Simulation summary

## neutral aqueous hydrolysis of Sn(OH)3–OSn(OH)3 (a cluster mimicking SnO2) at the Sn–O bond, 4 further explicit waters, in pure water, hydrolysis
PBE0-D3(BJ)/SMD//B3LYP-D4 results
remark: this method missed its lab check; includes the metal's uptake of water; the metal may hold too few waters; forms with a further bridge, which can be much lower, were left out
ΔG of the reactant complex vs. separated reactants (25 °C): -61.0 kJ mol⁻¹
ΔG(separated reactants → TS) at 25 °C for Sn–O rupture: -22.0 kJ mol⁻¹
free energy of the product complex with respect to the isolated reactants at 25 °C: -42.9 kJ mol⁻¹

## gas-phase reaction Si(CH3)3(OCH3) + Si(OH)3(Si(OH)3) → Si(CH3)3(Si(OH)3) + Si(OH)3(OCH3), second reactant: a molecular model of an oxygen vacancy, which is an Si-Si bond; surface modeled: silica
transition-state theory with Eckart tunneling on PW6B95-D3(BJ)//ωB97X-D3(BJ) results
remark: not checked against measurements
log10 k at 100 °C (high-pressure limit, k in cm³ molecule⁻¹ s⁻¹): -35.9
log10 k at 200 °C (high-pressure limit, k in cm³ molecule⁻¹ s⁻¹): -32.1
log10 k at 300 °C (high-pressure limit, k in cm³ molecule⁻¹ s⁻¹): -29.5
log10 k at 400 °C (high-pressure limit, k in cm³ molecule⁻¹ s⁻¹): -27.7

## pristine (100) surface of TiC, reaction MoO2Cl2 → MoO2Cl* + Cl*, 1.21 nm² cell
rev-vdW-DF2//r²SCAN+rVV10 results
remark: r2SCAN+rVV10 missed its lab check on barriers; the saddle may be that of another motion
ΔE‡ (from the adsorbed state): 1.07 eV
transition-state energy relative to the separated reactants: -2.19 eV

## Y,F-codoped monoclinic HfO2 (P21/c) with Y on 12.5% of cation sites and F on 6.25% of anion sites, stress-free, one quasi-random Hf28Y4O60F4 cell
r²SCAN+rVV10 results
remark: not checked against measurements
K_VRH: 190 GPa
shear modulus (Voigt–Reuss–Hill average): 94 GPa

## Ta (P42/mnm), Si migration by the interstitial mechanism
optB86b-vdW on r²SCAN geometries results
remark: not checked against measurements; activation energies built on it missed their lab check
activation energy for migration in three dimensions: 1.18 eV

## H-covered Co(0001) (1 ML, fcc sites), reaction SiMe3(NMe2) → SiMe3* + NMe2* (with further changes of bonds; SiMe3(NMe2) = (dimethylamino)trimethylsilane), 0.84 nm² cell
r²SCAN+rVV10 results
remark: this method missed its lab check on barriers
ΔE‡ (from the adsorbed state): 2.42 eV
transition-state energy relative to the separated reactants: 1.78 eV

## H-free a-SiO_xC_y with 9 at.% C (cell composition Si42C10O64), reaction Si-C + HF → Si-F + H-C of one molecule with one Si-C bond, at one 1.89 Å bond picked as typical, with the attacked Si bonded to 3 O and 1 C, and the leaving C to 4 Si at angles of 107°, 114° and 117° to the bond
rev-vdW-DF2 on r²SCAN+rVV10 geometries results
remark: not checked against measurements; the glass is a bond-switching model
reactant complex energy with respect to the isolated molecule and the empty glass: -0.28 eV

## intermediate in the aqueous cleavage of the Si-N bond of Si(OH)3-NHSiH3 (a cluster model of silicon nitride) by HF, 3 further explicit waters, etchant at 1 mol/L, associative path; at this point: adduct
B3LYP-D4/C-PCM results
Si-N bond distance (bond to the leaving group): 1.958 Å
d(Si–F) of the new bond: 1.707 Å
∠(new ligand–central atom–leaving group): 179 deg

## a-Ta2O5 with an OH site density of 4.7 sites/nm², reaction O-H* + MoCl5 → O-MoCl4* + HCl at a full inhibitor layer of aniline (bound by aniline + OH* → C6H6N* + H2O; 3.9 per nm²), less one molecule per cell,, 1.27 nm² cell, gas at 10 Pa
transition-state theory on rev-vdW-DF2//r²SCAN+rVV10 results
remark: not checked against measurements; one patch of a glass that a learned potential made; the adsorbed precursor is ionized, so this holds only at about one per cell; the slab has a lower form; with estimated vibrations
common logarithm of the net per-site reaction rate in s⁻¹ at 250 °C, competition from other reactions ignored: -1.3
common logarithm of the net per-site reaction rate in s⁻¹ at 400 °C, competition from other reactions ignored: -1.1
common logarithm of the net per-site reaction rate in s⁻¹ at 550 °C, competition from other reactions ignored: -1.0

## polar orthorhombic (Pca21) Hf0.5Zr0.5O2 with Al on 6.25% of the cation sites and compensating vacancies on 1.56% of the O sites, stress-free, one quasi-random Hf15Zr15Al2O63 cell, uniform polarization reversal with oxygen crossing the cation planes, through Pbcm
r²SCAN+rVV10 results
remark: not checked against measurements
activation barrier for ferroelectric switching: 141.4 meV per formula unit
E_reversed − E_initial (dopants fixed in place): 12.6 meV per formula unit
P_s along c (ΔP/2): 72.8 μC cm⁻²

## gas-phase reaction Ir(iPr-amd)(cod) + NH3 → Ir(NH2)(cod) + HiPr-amd, cod: 1,5-cyclooctadiene, iPr-amd: N,N'-diisopropylacetamidinato
transition-state theory on ωB97M(2)//PBE0-D3(BJ) results
remark: not checked against measurements; the saddle lies below the separated products; a species has a lower, rearranged form; the barrier from the reactants' complex may be much higher
log10 of the reaction frequency per molecule (s⁻¹) in 100 Pa of co-reactant at 200 °C: -8.8
log10 of the reaction frequency per molecule (s⁻¹) in 100 Pa of co-reactant at 300 °C: -5.4
log10 of the reaction frequency per molecule (s⁻¹) in 100 Pa of co-reactant at 400 °C: -3.1

## hydroxylated monoclinic ZrO2(-111), with 4.5 bridging OH per nm², reaction Hf(MeCp)2Me(OMe) → Hf(MeCp)2(OMe)* + Me* (Hf(MeCp)2Me(OMe) = methoxo(methyl)bis(methylcyclopentadienyl)hafnium), 1.33 nm² cell
HSE06-D3(BJ)//r²SCAN+rVV10 results
remark: r2SCAN+rVV10 missed its lab check on barriers; includes a rearrangement of the surface
ΔE‡ (from the adsorbed state): 1.11 eV

## Ge vacancy near the interface of coherently strained Si0.5Ge0.5 on a Si(001) substrate, 7.8 Å into the Si0.5Ge0.5 from interface 1, at a site bonded to 2 Ge + 2 Si
HSE06 results
remark: one site in one model
M_tot (spin) for charge state -2: 0.00 μ_B
nearest Si–Si spacing across the vacancy for q = -2: 2.60 Å

## tetragonal perovskite barium titanate, Cr_Ba, with the pure elements as reservoirs
HSE06 results
remark: the perfect host is probably unstable at 0 K; a hybrid suits this metal reservoir poorly; not checked against measurements
energy of defect formation with the Fermi level at the gap centre: 2.88 eV
favored charge state for the Fermi level at the gap center: 1 e
formation energy E_f of the defect with charge +4 for a Fermi level at the top of the valence band: -1.49 eV
formation energy E_f of the defect with charge +3 for a Fermi level at the top of the valence band: -1.45 eV
formation energy E_f of the defect with charge +1 for a Fermi level at the top of the valence band: 1.19 eV
formation energy E_f of the defect with charge 0 for a Fermi level at the top of the valence band: 3.42 eV

## amorphous In-Ga-Zn-O (In:Ga:Zn = 2:3:1), O atom (neighbours Ga at 1.79 Å (which has 4 O), Zn at 1.91 Å (4 O), In at 2.16 Å (4 O); 3.14 Å from the defect) at an O vacancy holding one H (charge -1; as H on metal; the missing O was bonded to 1 In and 2 Ga; nearest metals Ga at 1.8 Å, Ga at 1.8 Å, In at 2.1 Å, Ga at 3.6 Å and Ga at 3.6 Å)
LAK ΔSCF on r²SCAN geometries results
remark: not checked against measurements; a learned potential made the glass; it may ionize in a larger cell; metals trap two of the electrons, and in HSE06 such forms are almost never as stable as charge +1; without the cell's charged background, about 0.2 eV higher per unit of positive charge
ΔE_B(O 1s) with respect to the pristine-film O average: -0.65 eV

## YPtGe (Pnma), r2SCAN structure, axes b < a < c
LAK + Boltzmann transport with a constant mean free path results
remark: the same calculation in r2SCAN missed its lab check; a component's sign depends on the scattering that is assumed; so anisotropic that a polycrystal's value can lie far from the mean
ordinary Hall coefficient R_0 at 295 K in a weak field parallel to a (negative for electron-like carriers): 4.02 ×10⁻¹⁰ m³/C
weak-field ordinary Hall coefficient at 295 K with the magnetic field along the b axis: 0.201 ×10⁻¹⁰ m³/C
ordinary part of the weak-field Hall coefficient at 295 K for H//c (R_H < 0 if electron-like): 2.79 ×10⁻¹⁰ m³/C
directional mean of the ordinary Hall coefficient for ω_cτ ≪ 1 at 295 K (R_H < 0 for electrons): 2.34 ×10⁻¹⁰ m³/C

## amorphous HfO2 with 6.7 OH per nm², reaction O-[C3H9Si]* + Hf(NMe2)4 → O-Hf(NMe2)3* + [C3H9Si]NMe2 (Hf(NMe2)4 = tetrakis(dimethylamido)hafnium) at a full inhibitor layer of chlorotrimethylsilane (bound by SiMe3Cl + H* → SiC3H9* + HCl; 2.5 per nm²), 1.19 nm² cell, gas at 10 Pa
transition-state theory on r²SCAN+rVV10 results
remark: not checked against measurements; an unconfirmed saddle; one patch of a glass that a learned potential made; other bonds change too; with estimated vibrations
common logarithm of the net per-site reaction rate in s⁻¹ at 150 °C, competition from other reactions ignored: -20.0
common logarithm of the net per-site reaction rate in s⁻¹ at 250 °C, competition from other reactions ignored: -17.7
common logarithm of the net per-site reaction rate in s⁻¹ at 350 °C, competition from other reactions ignored: -16.1

## S on Se's site in free-standing monolayer 1T-HfSe2
rev-vdW-DF2 results
remark: a lower bound, as the guest's own compounds aren't counted; not checked against measurements
defect formation energy in the neutral charge state, Hf-rich limit, α-S reference: -2.37 eV
defect formation energy in the neutral charge state, Se-rich limit, α-S reference: -0.46 eV

## h-BN (P63/mmc), vacancy of B next to interstitial H, at the measured lattice, charge -1, spin 1/2, about C2v symmetry, nucleus: B with 3 N at 1.44 to 1.45 Å, 3.78 Å from the atom with the most spin, mean of 2 alike
PBEsol on HSE06 geometries results
a_iso(¹¹B): 5.67 MHz
A_dip(¹¹B) (A∥ = A_iso + 2A_dip): 0.83 MHz
nuclear quadrupole coupling constant of ¹¹B: 3.41 MHz
∫(ρ↑ − ρ↓) dV over the atom's Voronoi cell: 0.004 electrons

## N_O defect in melt-quenched amorphous InGaZnO4 (quench rate: 270 K/ps), at an O site originally bonded to Ga at 1.90 Å, Zn at 1.98 Å, Zn at 2.05 Å, In at 2.19 Å
DD-PBE0 results
remark: a learned potential made the glass; not checked against measurements, and a related check on crystals missed; one site in one model
(-/+) thermodynamic transition level below the conduction band edge: 1.23 eV
(-/+) thermodynamic transition level above the valence band edge: 2.38 eV

## the gas-phase dissociative electron attachment e⁻ + SiH2(NSi2H6) → SiH2⁻ + NSi2H6
ωB97M-V//ωB97X-D3(BJ) results
remark: not checked against measurements
E_th (thermochemical, 0 K): 2.62 eV

## gas-phase reaction Al(CH3)2I → Al(CH3)I + CH3
CCSD(T)//PBE0-D3(BJ) results
remark: not checked against measurements
enthalpy change for the reaction at 298 K: 339.4 kJ mol⁻¹

## diamond cubic Si (Fd-3m), Mn on Si's site, in its lowest form at each charge
DD-r²SCAN results
(-/0) thermodynamic transition level above the valence band edge: 0.65 eV
d(E_T − E_V)/dp, 0/-1 level: 3 meV/GPa
rate of change with pressure of E_C − E_T for the (0/-1) level: -20 meV/GPa
experiment: Si (Fd-3m): defect level below the conduction band 0.43 eV (for Mn, acceptor, substitutional Mn)

## amorphous SiO2 with 4.1 OH per nm², reaction [C4H10O3P]* + Mo(cht)(CO)3 → [C4H10O3P]Mo(cht)(CO)2* + CO (Mo(cht)(CO)3 = tricarbonyl(cycloheptatriene)molybdenum) at a full inhibitor layer of butylphosphonic acid (bound by BuPO3H2 + OH* → PC4H10O3* + H2O; 3.4 per nm²), 1.45 nm² cell, gas at 10 Pa
transition-state theory on r²SCAN+rVV10 results
remark: not checked against measurements; a spectator ligand has slipped on or left its metal; an unconfirmed saddle; one patch of a glass that a learned potential made; the slab has a lower form; with estimated vibrations
Arrhenius activation energy of the reaction from the adsorbed state at 250 °C: 1.68 eV
log10 of the frequency factor for reaction of the adsorbed molecule in s⁻¹ at 250 °C: 12.6
log10(k/s⁻¹) from the adsorbed state at 250 °C: -3.6
decadic logarithm of the reverse reaction rate constant, k in s⁻¹, at 250 °C: 8.6
log10 of the reactive sticking coefficient at 250 °C: -17.1